Simulation summary

With r2SCAN+rVV10, we obtain for In3Bi (Immm) a dNN(In–In) of 3.30 Å and a minimum In–Bi interatomic distance of 3.31 Å. With r²SCAN, we obtain for Hf3Co (Imm2) a minimum Hf–Co interatomic distance of 2.53 Å. With r²SCAN, we obtain for SnNi₁₄Sb (P4/mmm) a dNN(Ni–Ni) of 2.45 Å, a minimum Ni–Sb interatomic distance of 2.55 Å and a minimum Ni–Sn interatomic distance of 2.55 Å. With r²SCAN, we obtain for Ru₄Mg₁₇Ce₂ (I4̄2m) a minimum Ce–Ru interatomic distance of 2.27 Å, a minimum Mg–Ru interatomic distance of 2.77 Å and a dNN(Mg–Mg) of 2.90 Å.